Computed values

reduced-density amorphous InGaZnO4 (ρ = 5.53 g cm⁻³), O atom (bonded to 2 In and 2 Zn; 3.62 Å from the defect) at interstitial H (charge -1; as a hydroxyl; nearest metals Zn at 2.4 Å, Zn at 2.6 Å, In at 2.8 Å, Zn at 3.2 Å and In at 3.3 Å) by r2SCAN (remark: not checked against measurements; a learned potential made the glass; metals trap two of the electrons, and in HSE06 such forms are almost never as stable as charge +1; without the cell's charged background, about 0.2 eV higher per unit of positive charge; with the core hole its sign may differ) -> initial-state O 1s binding-energy shift (relative to its element's mean in the defect-free film) 0.23 eV, initial-state O 1s binding-energy shift (relative to the same atom without the defect) 0.01 eV